| formula | space group | system | theory | remark | result |
|---|---|---|---|---|---|
| rhombohedral FeLa<sub>2</sub>LiO<sub>6</sub> | R-3 | substitutional Ir impurity at the Fe site (Ir<sub>Fe</sub>), 1/4 substitution | HSE06 hybrid DFT | not the ground state | calculated highest occupied to lowest unoccupied eigenvalue gap 1.372 eV; net magnetic moment of the simulation cell (spin only) 11 μB; maximum local spin moment 2.721 μB |
| NiAs-type ScTe | P63/mmc | Mn substituting for Sc, 1 in 18 | MACE-MPA-0 (machine-learned potential) | - | substitution energy 2.06 eV |
| Ba6Sc3AlO12 | Amm2 | - | SevenNet-0 (machine-learned potential) | - | transverse elastic wave velocity in the polycrystal 2.666 km s⁻¹; Debye temperature from elastic constants 347.4 K |
| cubic CInZr<sub>3</sub> | Pm-3m | substitutional Nb impurity at the Zr site (Nb<sub>Zr</sub>), 4.17% Nb doping | TM | - | D(E) averaged from about 0.4 eV below to about 0.4 eV above E<sub>F</sub> 0.555 states/eV per atom |
| W7Mo5 | Cmmm | neutral W-on-Mo antisite (site 3 of 3), 24-atom cell | HSE06 hybrid DFT | - | D(E) averaged from about 0.4 eV below to about 0.4 eV above E<sub>F</sub> 0.396 states/eV per atom |
| gallium monoselenide | - | neutral Ga vacancy defect (Vac<sub>Ga</sub>) in a sheet, 36-atom host supercell | HSE06 hybrid DFT | doubtful | electron work function 5.95 eV |
| CuIrS2 | R-3m | - | OFR2 | doubtful: it includes the strain energy of another functional's geometry | formation energy per atom -0.35 eV per atom |
| LaZn2In | Pmma | - | r2SCAN meta-GGA | - | unit cell dimension a 5.384 Å; unit-cell edge length b 4.271 Å; cell parameter along the c axis 7.758 Å; ρ 7.157 g/cm3; average nearest-neighbour interatomic distance 2.802 Å; minimum nearest-neighbour distance 2.628 Å |
| rhombohedral GaSe<sub>2</sub>Y | R-3m | - | HSE06 hybrid DFT | - | calculated largest gap near E<sub>F</sub> 1.062 eV; calculated highest occupied to lowest unoccupied eigenvalue gap 1.062 eV |
| tetragonal CaHf<sub>2</sub>Ir<sub>2</sub> | I4/mmm | - | optB86b-vdW | - | D(E) averaged from about 0.2 eV below to about 0.2 eV above E<sub>F</sub> 0.663 states/eV per atom |
| TaAs | P63/mmc | (11-20) surface, 10.0 Å film | HSE06 hybrid DFT | - | electron work function 4.40 eV |
| monoclinic Ca<sub>2</sub>MoO<sub>5</sub> | C2 | substitutional Sr impurity at the Ca site (Sr<sub>Ca</sub>), 1/8 substitution | HISS | - | calculated largest gap near E<sub>F</sub> 5.284 eV; calculated highest occupied to lowest unoccupied eigenvalue gap 5.284 eV |
| rhombohedral AgAu<sub>2</sub>Sn<sub>4</sub> | R-3m | (10-11)-oriented surface, thickness t = 11.6 Å | DFT-LDA | - | D(E) averaged from about 0.2 eV below to about 0.2 eV above E<sub>F</sub> 0.445 states/eV per atom |
| hexagonal AuGaSc | P-6m2 | - | r2SCAN meta-GGA | - | unit cell dimension a 4.401 Å; cell parameter along the c axis 6.543 Å |
| orthorhombic Al<sub>6</sub>As<sub>3</sub>GaP<sub>4</sub> | Imm2 | neutral Ga on the P site (Ga<sub>P</sub>) (site 2 of 2), 28-atom host supercell | r2SCAN meta-GGA | - | mean outward NN displacement Δr around the defect 0.106 Å; largest displacement of a host atom 0.220 Å |
| HfS<sub>4</sub>Zr | - | two-dimensional crystal | r2SCAN+D3(BJ)-ATM | - | calculated largest gap near E<sub>F</sub> 1.610 eV; calculated highest occupied to lowest unoccupied eigenvalue gap 1.610 eV |
| hexagonal PtSc<sub>6</sub>Se<sub>2</sub> | P-62m | (10-10)-oriented surface, thickness t = 12.9 Å | HSE12s | - | calculated VBM–CBM gap 0.00 eV |
| trigonal CHf<sub>2</sub>N<sub>4</sub> | P-3m1 | - | HISS+SOC | - | calculated VBM–CBM gap 4.08 eV |
| MgBe2Se3 | Cc | (010) surface, 17.3 Å film | HSE06 hybrid DFT | - | calculated E<sub>g</sub>^dir 3.703 eV |
| tetragonal Bi<sub>2</sub>Cs<sub>2</sub>Lu<sub>2</sub>S | I4/mmm | neutral Cs vacancy defect (Vac<sub>Cs</sub>), vs. pure elements, 35 atoms/cell | HSE06 hybrid DFT | doubtful: it includes the strain energy of another functional's geometry | formation energy E<sub>f</sub> 1.75 eV |
| Hf2S3Se | P-3m1 | sheet, 1 layer | r2SCAN+D3(BJ) | - | energy of cleavage 0.32 J/m² |
| wurtsalt N<sub>2</sub>ZnZr | - | (11-20)-oriented surface, thickness t = 9.8 Å | HISS | doubtful: it includes the strain energy of another functional's geometry | surface energy σ 1.66 J/m² |
| trigonal GaInPt<sub>4</sub>Y<sub>2</sub> | P-3m1 | substitutional Zn impurity at the Pt site (Zn<sub>Pt</sub>) (next to 3 Ga, 4 Pt and 4 Y), 6.25% Zn doping | MS0 | - | D(E) averaged from about 0.4 eV below to about 0.4 eV above E<sub>F</sub> 0.479 states/eV per atom |
| monoclinic Cl<sub>6</sub>CsV | C2/m | (010)-oriented surface, thickness t = 10.3 Å | DFT (PBEsol) | - | calculated E<sub>g</sub>^dir 0.891 eV |
| Y3Fe2B2N3 | I4/mmm | (100) surface, 5.1 Å film | HSE06 hybrid DFT | - | magnetic moment 0.42 μB per atom |
| monoclinic Se<sub>2</sub>SnTe<sub>2</sub>Ti | P2/m | - | HSE06+D3(BJ) | doubtful: it includes the strain energy of another functional's geometry | formation energy per atom -0.59 eV per atom |
| monoclinic Ag<sub>4</sub>Ge<sub>2</sub>La<sub>3</sub>Sn<sub>2</sub> | C2/m | (110)-oriented surface, thickness t = 19.4 Å | r2SCAN meta-GGA | - | electron work function 3.48 eV |
| Rb2SrCaAs2 | P-4m2 | Sb substituting for As, 1 in 8 | DFT (PBEsol) | - | substitution energy 0.11 eV |
| orthorhombic As<sub>2</sub>GaIn | Pmc2<sub>1</sub> | (010)-oriented surface, thickness t = 14.4 Å | r2SCAN+D3(BJ) | - | ionization energy 4.93 eV |
| V4Ni2P3 | - | (010) film, about 10 Å thick ({10-10} on the underlying hexagonal axes) | HSE06 hybrid DFT | - | D(E) averaged from about 0.2 eV below to about 0.2 eV above E<sub>F</sub> 0.460 states/eV per atom |
| trigonal F<sub>6</sub>GaNaSr | P312 | - | SevenNet-0 (machine-learned potential) | - | Hill shear modulus 23.89 GPa; modulus of elasticity (Hill average) 62.37 GPa; single-crystal elastic constant C11 85.89 GPa; single-crystal elastic constant C12 41.46 GPa; single-crystal elastic constant C13 40.70 GPa; single-crystal elastic constant C33 67.20 GPa |
| K2AuAsS4 | P21/m | - | r2SCAN meta-GGA | - | unit cell dimension a 6.607 Å; unit-cell edge length b 6.933 Å; cell parameter along the c axis 9.564 Å |